Simulation summary

SbTeSe4 in P2/m was studied in Meep, on r²SCAN+rVV10, where its wire-grid extinction ratio at 193 nm equals 7.8 dB and its wire-grid transmittance at 193 nm equals 27 %.
Within r2SCAN, WAs$_{2}$ (tungsten arsenide) in C2/m, No. 12 is found to have a resistivity at 300 K of a square wire 8 nm wide in r2SCAN of 48.6 μΩ cm.
Within r2SCAN, filled skutterudite Co$_{4}$SnSb$_{12}$ is found to have a root-mean-square Fermi velocity of 4.36 10⁵ m/s, a plasma frequency along a of 2.88 eV, a plasma frequency along b of 2.88 eV and a plasma frequency along c of 2.88 eV.
Ce$_{6}$HoO$_{12}$ (cerium holmium oxide) in R-3, No. 148 was studied in r2SCAN, where its density equals 6.88 g/cm³ and its energy above competing phases equals 2 meV/atom.
Mn$_{5}$Ge (manganese germanide) in Cmmm, No. 65 was studied in r2SCAN, where its width of the hyperbolic range of photon energy equals 0.00 eV, its chroma C* equals 3, its lightness L* equals 76, its redness a* equals -2, its yellowness b* equals 2 and its least plasma energy over polarisations equals 3.28 eV.
Within r²SCAN+rVV10, Ag$_{2}$Ga$_{2}$Te$_{3}$Se in C2, No. 5 is found to have a bulk modulus of 51 GPa.
Within Boltzmann equation in r²SCAN+rVV10, ZnAlAsTe in R3m is found to have a share of the lattice thermal conductivity that is tunnelling between modes at 300 K by the Boltzmann equation in r2SCAN of 0.36 %, a ratio of the best direction's lattice thermal conductivity to the worst's at 300 K by the Boltzmann equation in r2SCAN of 1.30, a lattice thermal conductivity in its worst direction at 300 K by the Boltzmann equation in r2SCAN of 19.67 W/(m K), a mean width of the phonons, as a share of their frequency, at 300 K by the Boltzmann equation in r2SCAN of 0.69 % and a mean lattice thermal conductivity in r2SCAN with dispersion forces at 300 K of 23.62 W/(m K).
RbSm$_{3}$F$_{10}$ (rubidium samarium fluoride) in Fm-3m, No. 225 was studied in r2SCAN, where its shear modulus equals 42 GPa and its Young's modulus equals 110 GPa.
Zr8Sn4CN3 in P-3m1 was studied in r2SCAN, where its width of the hyperbolic range of photon energy equals 0.00 eV, its chroma C* equals 3, its lightness L* equals 76.9, its redness a* equals -2, its yellowness b* equals -3 and its least plasma energy over polarisations equals 2.28 eV.
Within r2SCAN, intermetallic MnCo$_{2}$Al$_{4}$ in I4/mmm, No. 139 is found to have a formation energy of -0.41 eV per atom.
BiPtTe (bismuth platinum telluride) in P2$_{1}$3, No. 198 was studied in r²SCAN with spin-orbit coupling, where its mean spin splitting at the Fermi level in r2SCAN equals 61 meV.
Within HSE06, La2Zn2O5 in Pnma (remark: without LO-TO splitting) is found to have a highest zone-center phonon frequency of 601 cm⁻¹.
intermetallic La$_{5}$AuIn$_{2}$ in I4/mcm, No. 140 (gap: HSE06) was studied in Meep, on r²SCAN, where its mask's difference in best focus between two pitches equals 13.1 nm and its contrast of the mask's dense lines equals 92.5 %.
Within r2SCAN, a (210) slab of full-Heusler MgPd$_{2}$Sb is found to have a work function of 4.29 eV.
Measurements on InOF (Fddd) find a density of 6.6 g/cm³. Within r2SCAN, InOF in Fddd, No. 70 is found to have a density of 6.57 g/cm³, an energy above competing phases of -23 meV/atom and a cohesive energy of 4.34 eV/atom.
Within r²SCAN+DMFT at 600 K with no U on the anions, Ni2Ge3O8 in C2/m is found to have a solar absorptance of an insulator's 200 nm film by DMFT of 2 % and an absorption coefficient at 633 nm by DMFT of 0.0 per μm.